DFT results

lithium auride (LiAu) (R-3m, no. 166) by PW91 → calculated E_gap 0.0 eV
PdNi3Ge2Si2 (Pm), +1.5% biaxial strain in the (010) plane by AM05 → calculated E_gap 0.0 eV
SnGe6Si (R3m, no. 160), under biaxial strain of +2% in the (11-20) plane, other dimensions fixed by PBEsol → calculated E_gap 0.0 eV
La2Mn2I (P-6m2, no. 187), applied [1-100]–[0001] shear of +3% by LDA → calculated E_gap 0.0 eV